Formula  System  Method  Remark  Result
a-In–Ga–Zn–O with cation ratio In:Ga:Zn = 1:4:1  O atom (bonded to 1 In and 2 Ga; 2.84 Å from the defect) at an O vacancy holding one H (charge +1; as H on metal; the missing O was bonded to 1 In and 3 Ga; nearest metals Ga at 1.9 Å, Ga at 2.1 Å, Ga at 2.5 Å, In at 2.5 Å and Ga at 3.2 Å)  DFT (r2SCAN)  not checked against measurements; a learned potential made the glass; without the cell's charged background, about 0.2 eV higher per unit of positive charge; with the core hole its sign may differ  O 1s binding energy shift in the initial-state approximation, relative to the O mean in the pristine film 0.11 eV; initial-state O 1s core-level shift (CLS) from the same atom's binding energy in the pristine structure 0.12 eV
hydroxyl-terminated monoclinic HfO<sub>2</sub>(-111) with 2.3 terminal and 2.3 bridged OH per nm²  band of the bend of NH bonded to C and Hf (mixed with the symmetric Hf-O stretch of OH bonded to two Hf; skeletal bend at OH bonded to two Hf; the lower in wavenumber of 2 such; one mode per cell) at the reacting site after the step OH* + aniline → NHPh* + H2O, supercell cross-section 1.3 nm²  r2SCAN+rVV10  not checked against measurements; the product may have lower forms; less sure, as it couples to atoms that were held  IR intensity per cell with the field normal to the surface 37 km/mol